the Σ97 (978)[11-2] symmetric tilt grain boundary in bcc W / PBEsol+SOC + Landauer transport (remark: the same calculation in r2SCAN missed its lab check) / RA product: 1.51 fΩ m² / average electron reflection coefficient: 54.3 % / specific Landauer conductance (per unit area): 0.3610 ×10¹⁵ S/m²
the Σ99 (557)[1-10] symmetric tilt grain boundary in fcc Al / PBEsol + Landauer transport (remark: the same calculation in r2SCAN missed its lab check) / RA product: 0.287 fΩ m² / average electron reflection coefficient: 29.8 % / specific Landauer conductance (per unit area): 1.037 ×10¹⁵ S/m²
Σ41 (910)[001] symmetric tilt grain boundary in bcc Mo / LAK + Landauer transport (remark: the same calculation in r2SCAN missed its lab check; may depend on the cell's size) / RA product: 0.399 fΩ m² / average electron reflection coefficient: 32.3 % / specific Landauer conductance (per unit area): 0.8095 ×10¹⁵ S/m²
(43-72) twin boundary of HCP Ru / PBEsol + Landauer transport (remark: the same calculation in r2SCAN missed its lab check) / RA product: 0.602 fΩ m² / average electron reflection coefficient: 47.6 % / specific Landauer conductance (per unit area): 0.7905 ×10¹⁵ S/m²